Computed values

PBE0@PBE predicts that a 2D form of AlGa5SSe5 (remark: doubtful) has an ionization energy of 6.7 eV. HSE06@PBE predicts that an ordered In0.25Ga0.25Al0.5P(11-20) slab (space group P3m1) (3.9 Å thick layer) has an ionization energy of 6.3 eV. r2SCAN predicts that a carbon(111) slab (space group Fd-3m) (H-passivated thin film, t = 18.6 Å) has an ionization energy of 3.5 eV. PBEsol gives a (11-20)-oriented slab of Cd2Sb2Sr (ca. 9 Å thick, outermost antimony exchanged for arsenic) an ionization energy of 3.8 eV. Experimentally, In2O3 (Ia-3) has an ionisation energy of 8.15 eV. PBE0@PBE gives a corundum-type indium sesquioxide(0001) slab (9.8 Å thick layer) an ionization energy of 8.0 eV. PBE predicts that a diamond cubic elemental silicon(110) slab (H-passivated thin film, t = 9.7 Å) has an ionization energy of 4.7 eV. PBE predicts that a sheet of NbMoReS6 (space group Cm) (2 layers) (remark: doubtful) has an ionization energy of 5.3 eV. In experiments on AgCl (Fm-3m), the ionisation energy is 6 eV (photoemission threshold). rSCAN gives a silver monochloride(10-10) slab (space group P63mc) (10.9 Å thick layer) an ionization energy of 6.7 eV. LDA gives a lithium gallium disulfide(11-20) slab (space group P3m1) (15.2 Å thick layer) an ionization energy of 5.8 eV. PBE gives a 2D form of Br2I4Na2Re an ionization energy of 6.0 eV. rev-vdW-DF2 predicts that a sheet of 2H-WSSe (space group P63mc) (3 layers) (remark: doubtful) has an ionization energy of 3.8 eV. SCAN gives a BrMg2P(11-20) slab (space group R3m) (16.9 Å thick layer) an ionization energy of 5.3 eV. As measured, MoTe2 (P63/mmc) has an ionisation energy of 4.9 eV ((0001) face, photoemission). LDA predicts that a 2D form of 3R-molybdenum(IV) telluride (space group R3m) (3 ML) (remark: doubtful) has an ionization energy of 4.9 eV. PBEsol predicts that the (010) surface of In2GaAlP4 (space group Cm) (8.0 Å film) has an ionization energy of 5.4 eV. LDA predicts that a 2D form of gallium monoselenide has an ionization energy of 6.0 eV. r2SCAN gives an AlGa2Sb3(11-20) slab (space group P3m1) (6.5 Å thick layer) an ionization energy of 4.8 eV. PBE gives a double perovskite La2MgO6Ti(010) slab (5.7 Å thick layer) an ionization energy of 5.1 eV. HSEsol predicts that a Si5Sn(11-20) slab (space group P3m1) (H-passivated thin film, t = 7.9 Å) has an ionization energy of 5.1 eV. PBEsol+D3(BJ) gives an ordered InP0.4As0.2Sb0.4(11-20) slab (space group R3m) (8.7 Å thick layer) an ionization energy of 4.8 eV. LDA gives the (10-10) surface of Cu2InAlO4 (space group P-3m1) (8.0 Å film) an ionization energy of 5.3 eV. HSE06@PBE predicts that a gallium orthoniobate(100) slab (space group I-4m2) (7.6 Å thick layer) has an ionization energy of 8.4 eV. LDA gives an Al2AsGaSr(11-20) slab (space group P3m1) (8.5 Å thick layer) an ionization energy of 3.6 eV. r2SCAN+rVV10 gives a 2D form of ordered GaTe0.5Se0.5 (remark: doubtful) an ionization energy of 5.4 eV. PBE+D3(BJ) gives an ordered Cd0.8Zn0.2S0.4Se0.6(100) slab (space group Imm2) (8.3 Å thick layer) an ionization energy of 5.8 eV.